Task: estimate the r2SCAN+rVV10 result for tricarbonyl(trimethylenemethane)ruthenium adsorbed on a full inhibitor layer of aniline (bound by aniline → C6H6N* + H*; 1.7 per nm²) on bare amorphous HfO₂ surface (1.19 nm² periodic slab model) (remark: one patch of a glass that a learned potential made).
Answer: d(O_ads–Hf_surf), shortest 3.33 Å, height of the precursor Ru atom above the topmost heavy atom of the undisturbed layer 0.0 Å and q_Bader of the adsorbed molecule -0.02 e